With B3LYP-D4/C-PCM with no outer waters, we obtain for Co(C2H8N2)2(H2O)2²⁺ (aq) (octahedral, quartet, ligand bound by 4 amine N; ligand, in any protonation state: ethylenediamine) a shortest bond length from Co to the ligand's amine N of 2.157 Å, a longest bond length from Co to the ligand's amine N of 2.168 Å and a bond length from Co to water of 2.201 Å.